ωB97M-V//r²SCAN+rVV10 gives tricarbonyl(1,3-cyclohexadiene)ruthenium adsorbed on a full inhibitor layer of butylphosphonic acid (bound by BuPO3H2 + OH* → PC4H10O3* + H2O; 3.4 per nm²) on amorphous SiO2 with 4.1×10¹⁴ OH/cm² (1.45 nm² supercell) (remark: not checked against measurements; one patch of a glass that a learned potential made; the slab has a lower form) an energy of molecular adsorption, with negative values meaning bound of -0.83 eV.